Calculated properties

Crystal	Symmetry	Case	Functional	Remark	Surface energy γ [J/m2]
(0001)-oriented Sc3MoO6 surface	#148	-	r2SCAN+U	may be polar	1.64
(20-21)-oriented LuAlTeO6 surface	#149	-	r2SCAN meta-GGA	may be polar	1.68
(20-1)-oriented Na2GaAlSn4 surface	#4	-	r2SCAN meta-GGA	perhaps lowered by a distortion	0.57
Hf2TiPt3Zn3	Cmcm	(170) surface	r2SCAN meta-GGA	-	1.80
YHf2N3	I4/mmm	(112) surface	r2SCAN meta-GGA	-	1.74
(10-12)-oriented Zr5Ge3 surface	#193	-	r2SCAN meta-GGA	-	1.78
(100)-oriented polonium dioxide surface	#205	-	r2SCAN meta-GGA	perhaps lowered by a distortion	0.49
BeSiP2	Pna21	(110) surface	r2SCAN meta-GGA	may be polar	1.13
(013)-oriented TlGa2I3 surface	#11	-	r2SCAN+rVV10	-	0.22
(01-11)-oriented Bi2Sb surface	#164	-	r2SCAN+rVV10	-	0.44
(100)-oriented gallium selenide surface	#58	-	r2SCAN+rVV10	perhaps lowered by a distortion	0.38
(130)-oriented aluminum nitride surface	#31	-	r2SCAN meta-GGA	-	2.50
BiIn2Te4	I4/m	(110) surface	r2SCAN+rVV10	may be polar	0.42
(-112)-oriented Bi8Zr3Ti5O28 surface	#1	-	r2SCAN meta-GGA	-	0.90
SrGe8	P-3m1	(01-13) surface	r2SCAN meta-GGA	-	0.93
(011)-oriented SnGeAs3P surface	#3	-	r2SCAN meta-GGA	may be polar	0.52